DFT results

formula & space group & system & method & result \\
\hline
Hf3Te2Se & R32 & - & RPA@r²SCAN & ΔHf -0.89 eV per atom \\
GaAl2BP4 & R3m & (0001)-plane biaxial strain: -2.4% & r²SCAN & unit-cell parameter a 3.627 Å; c 37.12 Å; calculated density 3.044 g/cm³; average nearest-neighbor distance ⟨dNN⟩ 2.192 Å; shortest bond length from Al to its first coordination sphere 2.286 Å; distance from aluminum to the furthest atom in its first coordination sphere 2.373 Å \\